Calculated properties

According to PBE0-D3(BJ) on r²SCAN+rVV10 geometries, the reaction Si-O + NH3 → Si-NH2 + H-O of one molecule with one Si-O bond in methylated silica glass (SiCOH) with three Si atoms for every two methyl groups (simulation cell Si27C18O45H54) (single typical site: bond length 1.63 Å, Si under attack with 3 O and 1 C neighbors, departing O with 2 Si neighbors and a bond angle of 148°) (remark: not checked against measurements; the glass is a bond-switching model) has an energy of the molecule beside the bond before it reacts (relative to the free gas and the empty glass) of -0.16 eV.
At the r²SCAN+rVV10 level, the reaction Si-C + HF → Si-F + H-C of one molecule with one Si-C bond in hydrogenated amorphous silicon carbonitride (SiCN:H) with 39% H (modelled as Si36N22C28H54) (at one 1.92 Å bond picked for a low transition state, with the attacked Si bonded to 2 N and 2 C, and the leaving C to 1 H and 3 Si at angles of 93°, 102° and 146° to the bond) (remark: not checked against measurements; the glass is a bond-switching model) shows an energy of the molecule beside the bond before it reacts (relative to the free gas and the empty glass) of -0.38 eV.